{"compound": "BiGaHfO₅", "space_group": "C2/c, monoclinic", "method": "DFT (r2SCAN)", "distance to the next valence band [eV]": 0.48}
{"compound": "Cd₃AsBrCl₂", "space_group": "Pm, monoclinic", "method": "r2SCAN+rVV10", "distance to the next valence band [eV]": 0.50}
{"compound": "Pb₂TiF₈", "space_group": "C2/m, monoclinic", "method": "DFT (r2SCAN)", "distance to the next valence band [eV]": 0.32}
{"compound": "PbTi(BO3)2", "space_group": "R-3", "method": "DFT (r2SCAN)", "distance to the next valence band [eV]": 0.81}
{"compound": "RbAg₂BrCl₂", "space_group": "P2₁/m, monoclinic", "method": "r2SCAN+rVV10", "distance to the next valence band [eV]": 0.00}
{"compound": "YBiSn₂O₇", "space_group": "Imma, orthorhombic", "method": "DFT (r2SCAN)", "distance to the next valence band [eV]": 0.21}
{"compound": "La₂Cu₂O₂TeS", "space_group": "P4mm, tetragonal", "method": "DFT (r2SCAN)", "distance to the next valence band [eV]": 0.00}
{"compound": "SrCa₂TeO₆", "space_group": "R3̄, rhombohedral", "method": "DFT (r2SCAN)", "distance to the next valence band [eV]": 0.00}
{"compound": "K₃SrCd₂Cl₉", "space_group": "P3̄m1, trigonal", "method": "r2SCAN+rVV10", "distance to the next valence band [eV]": 0.00}
{"compound": "C₈H₄ClNO₂", "space_group": "Pna2₁, orthorhombic", "method": "r2SCAN+rVV10", "distance to the next valence band [eV]": 0.00}
{"compound": "C₁₆H₁₆O₆", "space_group": "P1̄, triclinic", "method": "r2SCAN+rVV10", "distance to the next valence band [eV]": 1.14}
{"compound": "Y₂BeO₄", "space_group": "Pnma, orthorhombic", "method": "DFT (r2SCAN)", "distance to the next valence band [eV]": 0.00}
{"compound": "Li2MgSiSe4", "space_group": "Pmn21", "method": "DFT (r2SCAN)", "distance to the next valence band [eV]": 0.05}
{"compound": "(H₃O)(HF)₃F", "space_group": "P1̄, triclinic", "method": "r2SCAN+rVV10", "distance to the next valence band [eV]": 0.05}
{"compound": "C₁₄H₁₈BrNOS", "space_group": "P2₁, monoclinic", "method": "r2SCAN+rVV10", "distance to the next valence band [eV]": 0.00}
{"compound": "SnGeF₆", "space_group": "C2/c, monoclinic", "method": "DFT (r2SCAN)", "distance to the next valence band [eV]": 0.00}
{"compound": "Ba₂ScO₃F", "space_group": "I4mm, tetragonal", "method": "DFT (r2SCAN)", "distance to the next valence band [eV]": 0.31}
{"compound": "HfZrO₄", "space_group": "I4₁md, tetragonal", "method": "DFT (r2SCAN)", "distance to the next valence band [eV]": 0.45}
{"compound": "Lu₅Y₁₁O₂₄", "space_group": "P1, triclinic", "method": "DFT (r2SCAN)", "distance to the next valence band [eV]": 0.00}
{"compound": "Na₂AuSb", "space_group": "Cmcm, orthorhombic", "method": "r2SCAN+rVV10", "distance to the next valence band [eV]": 0.13}
{"compound": "SrCaZnP₂", "space_group": "Cmc2₁, orthorhombic", "method": "DFT (r2SCAN)", "distance to the next valence band [eV]": 0.31}
{"compound": "SnIrTe", "space_group": "P2₁/c, monoclinic", "method": "DFT (r2SCAN)", "distance to the next valence band [eV]": 0.29}
{"compound": "SiP₄H₈", "space_group": "P2₁/c, monoclinic", "method": "r2SCAN+rVV10", "distance to the next valence band [eV]": 0.00}
{"compound": "K2VO2F3", "space_group": "Pnma", "method": "DFT (r2SCAN)", "distance to the next valence band [eV]": 0.00}
{"compound": "YZnInSe₃", "space_group": "Cmcm, orthorhombic", "method": "r2SCAN+rVV10", "distance to the next valence band [eV]": 0.66}
{"compound": "Na₂ThTeO₆", "space_group": "R3̄, rhombohedral", "method": "DFT (r2SCAN)", "distance to the next valence band [eV]": 0.11}
{"compound": "BaSrMgSb₂", "space_group": "Cmc2₁, orthorhombic", "method": "r2SCAN+rVV10", "distance to the next valence band [eV]": 0.10}
{"compound": "Er₂P₃N₇", "space_group": "P4̄2₁m, tetragonal", "method": "DFT (r2SCAN)", "distance to the next valence band [eV]": 0.00}
{"compound": "HgP2", "space_group": "Pna21", "method": "DFT (r2SCAN)", "distance to the next valence band [eV]": 0.13}
{"compound": "Ag₆Mo₁₀O₃₃", "space_group": "P1̄, triclinic", "method": "DFT (r2SCAN)", "distance to the next valence band [eV]": 0.01}
{"compound": "BaGa2Sb2", "space_group": "Pnma", "method": "r2SCAN+rVV10", "distance to the next valence band [eV]": 0.00}
{"compound": "CsCaDyBr₆", "space_group": "P3̄1c, trigonal", "method": "r2SCAN+rVV10", "distance to the next valence band [eV]": 0.00}